Q: What does LAK on r²SCAN geometries give for an O atom (bonded to 1 Ga and 3 Zn; 3.35 Å from the defect) at an O vacancy (charge +2; the missing O was bonded to 2 In and 1 Zn; nearest metals In at 2.2 Å, Zn at 2.5 Å, Ga at 2.9 Å, In at 3.4 Å and Zn at 3.5 Å) in melt-quenched amorphous InGaZnO4 (quench rate 3 K/ps) (remark: such values missed their lab check; a learned potential made the glass)?
A: The C_Q(¹⁷O) is 2.82 MHz.